Calculated properties

monoclinic K3CeHo2S6 (potassium cerium holmium sulfide) in C2/m | r2SCAN+rVV10 | valence-band separation Ev1 − Ev2 within the VBM spin channel: 2.00 eV | energy separation between the spin-up and spin-down valence-band maxima: 1.97 eV
triclinic Li2CdCrCl6 (lithium cadmium chromium chloride) in P1 | r2SCAN+U | valence-band separation Ev1 − Ev2 within the VBM spin channel: 0.91 eV
VAs2O7 in P21 | r2SCAN+U | valence-band separation Ev1 − Ev2 within the VBM spin channel: 0.00 eV
orthorhombic KBeVSe3 (potassium beryllium vanadium selenide) in Cmcm | r²SCAN | valence-band separation Ev1 − Ev2 within the VBM spin channel: 0.09 eV
monoclinic NaCrSnS4 (sodium chromium tin sulfide) in Pm | r²SCAN | valence-band separation Ev1 − Ev2 within the VBM spin channel: 0.09 eV
tetragonal FeBiO3 | r2SCAN+U | valence-band separation Ev1 − Ev2 within the VBM spin channel: 0.00 eV
W2O2(PO4)(P2O7) in P21/c | r2SCAN+U | valence-band separation Ev1 − Ev2 within the VBM spin channel: 0.00 eV
Na2VO(P2O7) in P4bm | r2SCAN+U | valence-band separation Ev1 − Ev2 within the VBM spin channel: 1.69 eV
cubic Cs2LiPuF6 (cesium lithium plutonium fluoride) in Fm-3m | r²SCAN | valence-band separation Ev1 − Ev2 within the VBM spin channel: 0.19 eV
monoclinic NbRb2I4Cl2 in C2/m | r2SCAN+rVV10 | valence-band separation Ev1 − Ev2 within the VBM spin channel: 0.74 eV
MgMn6O12 in Cc | r2SCAN+U | valence-band separation Ev1 − Ev2 within the VBM spin channel: 0.02 eV
trigonal FrFeS2O8 in P-3 | r2SCAN+U | valence-band separation Ev1 − Ev2 within the VBM spin channel: 0.00 eV
monoclinic CuSb2F8 in C2/m | r2SCAN+rVV10 | valence-band separation Ev1 − Ev2 within the VBM spin channel: 0.06 eV
triclinic C4N5S3 in P-1 | r2SCAN+rVV10 | valence-band separation Ev1 − Ev2 within the VBM spin channel: 0.02 eV
orthorhombic MgFeF4 (magnesium iron fluoride) in Cmmm | r2SCAN+U | valence-band separation Ev1 − Ev2 within the VBM spin channel: 2.01 eV
TiBr2 in P-3m1 | r2SCAN+U+rVV10 | valence-band separation Ev1 − Ev2 within the VBM spin channel: 0.00 eV
rhombohedral MoF3 (molybdenum fluoride) in R-3c | r2SCAN+U | valence-band separation Ev1 − Ev2 within the VBM spin channel: 0.04 eV
monoclinic EuYF5 (europium yttrium fluoride) in C2/c | r²SCAN | valence-band separation Ev1 − Ev2 within the VBM spin channel: 0.00 eV
triclinic C24H20CuN14O6 in P-1 | r2SCAN+rVV10 | valence-band separation Ev1 − Ev2 within the VBM spin channel: 0.05 eV | energy separation between the spin-up and spin-down valence-band maxima: 0.07 eV
triclinic KAg2HfF8 (potassium silver hafnium fluoride) in P-1 | r²SCAN | valence-band separation Ev1 − Ev2 within the VBM spin channel: 0.22 eV
monoclinic Na2Cu2PaSe4 (sodium copper protactinium selenide) in C2/m | r²SCAN | valence-band separation Ev1 − Ev2 within the VBM spin channel: 0.51 eV
monoclinic AuSe2O5 in C2/c | r2SCAN+rVV10 | valence-band separation Ev1 − Ev2 within the VBM spin channel: 0.02 eV
rhombohedral PaLiNSe in R-3m | r²SCAN | valence-band separation Ev1 − Ev2 within the VBM spin channel: 2.19 eV
monoclinic K3La2USe6 (potassium lanthanum uranium selenide) in C2/m | r2SCAN+rVV10 | valence-band separation Ev1 − Ev2 within the VBM spin channel: 0.00 eV
monoclinic FeVO3 (iron vanadium oxide) in P2_1/c | r2SCAN+U | valence-band separation Ev1 − Ev2 within the VBM spin channel: 0.00 eV
BaEu2I6 in P-31m | r2SCAN+rVV10 | valence-band separation Ev1 − Ev2 within the VBM spin channel: 0.00 eV | energy separation between the spin-up and spin-down valence-band maxima: 2.69 eV
orthorhombic MgFe2O5 (magnesium iron oxide) in Cmcm | r2SCAN+U | valence-band separation Ev1 − Ev2 within the VBM spin channel: 0.00 eV
tetragonal Cs2CaCuCl6 (cesium calcium copper chloride) in I4/mmm | r2SCAN+rVV10 | valence-band separation Ev1 − Ev2 within the VBM spin channel: 0.38 eV
rhombohedral TiVO3 (titanium vanadium oxide) in R-3 | r2SCAN+U | valence-band separation Ev1 − Ev2 within the VBM spin channel: 0.11 eV
orthorhombic Fe2CrO5 (iron chromium oxide) in Cmcm | r2SCAN+U | valence-band separation Ev1 − Ev2 within the VBM spin channel: 0.00 eV
orthorhombic RbSrTiF6 (rubidium strontium titanium fluoride) in Imma | r2SCAN+U | valence-band separation Ev1 − Ev2 within the VBM spin channel: 0.00 eV
orthorhombic Ce3AlS6 (cerium aluminum sulfide) in Cmc2_1 | r²SCAN | valence-band separation Ev1 − Ev2 within the VBM spin channel: 0.00 eV | energy separation between the spin-up and spin-down valence-band maxima: 1.54 eV